When tetragonal Ag₂InAlTe₄ in I4̄ is calculated with PBEsol (remark: without LO-TO splitting), the highest Γ-point phonon frequency is 296 1/cm.

We ran PBEsol on tetragonal CoNiGa₂Ge₂ in P4̄m2 and found that its volume per atom is 14.1 Å3/atom.

When tetragonal CsRbTe in P4/nmm (-1.5% isotropic strain within the (001) plane) is calculated with PBEsol+D3(BJ)-ATM, the strain energy Es is 1.443 meV atom⁻¹ and the average in-plane stress (tensile positive) is -0.309 GPa.

When orthorhombic Zr₂TaRu₆Al₃ in Cmmm is calculated with HSE06, the E_form is -0.90 eV/atom.

We ran LDA on tetragonal ZnIn₂SnP₄ in I4̄2m and found that its frequency of the lowest Γ-point optical mode (negative values denote imaginary frequencies) is 72.58 1/cm.

When Rb2AuInBr4 in P2/m is calculated with r2SCAN, the volume per atom is 39.2 Å3/atom.

When Ni3Au3Pd2 in C222 is calculated with HISS, the volume per atom is 15.1 Å3/atom.

We ran PET-OMAD-S (machine-learned potential) on rhombohedral HfZrNbN₂ in R3m and found that its volume per atom is 13.3 Å3/atom.

When BeCdSn2As4 in I-4 is calculated with PBEsol, the Hill-averaged shear modulus GH is 31.19 GPa, the isotropic Young's modulus in the Voigt–Reuss–Hill (VRH) scheme is 79.82 GPa, the elastic stiffness constant C11 is 86.71 GPa, the elastic stiffness constant C12 is 47.06 GPa, the elastic stiffness constant C13 is 46.03 GPa and the elastic stiffness constant C33 is 91.16 GPa.

We ran r2SCAN on tetragonal Rb₂HfBr₆ in I4/m and found that its Hill-averaged shear modulus GH is 4.99 GPa, its isotropic Young's modulus in the Voigt–Reuss–Hill (VRH) scheme is 13.16 GPa, its elastic stiffness constant C11 is 22.95 GPa, its elastic stiffness constant C12 is 5.36 GPa and its elastic stiffness constant C13 is 9.73 GPa.

When trigonal Pb₃SSe₂ in P3̄m1 is calculated with PET-OMAD-S (machine-learned potential), the compression modulus is 49 GPa.

When tetragonal GdSnS in P4/nmm is calculated with MACE-MPA-0 (machine-learned potential), the frequency of the lowest Γ-point optical mode (negative values denote imaginary frequencies) is -55.00 1/cm.